Calculated properties

r2SCAN meta-GGA predicts that LaZnGe (I4₁md) has a highest Zn NQR frequency of 2.57 MHz.